{"compound": "Ta4Co5", "space_group": "I4/mmm", "system": "(100) surface, 8.0 Å film", "method": "DFT-PBEsol", "DOS within ~0.2 eV of E_F [states/eV per atom]": 1.006}
{"compound": "orthorhombic Sc2InN", "space_group": "No. 63", "method": "DFT-PBEsol", "formation energy from the elements [eV per atom]": -1.3}